DFT results

crystal; symmetry; theory; electron Fermi-surface complexity factor calculated with the HSE06 hybrid functional; smallest principal electron effective mass (HSE06) [m₀]; largest principal electron effective mass (HSE06) [m₀]; minimum vertical separation between the two lowest conduction bands near the CBM (HSE06) [eV]; assured n-type complexity factor calculated with the HSE06 hybrid functional; assured electron density-of-states effective mass (HSE06) [m₀]
smirnite (Bi2O5Te); -; HSE06; 1.3; 0.54; 4.91; 0.61; 1.3; 1.09
Sb4Cl13F7; P1; HSE06; 1; 0.55; 1.18; 0.89; 1; 0.82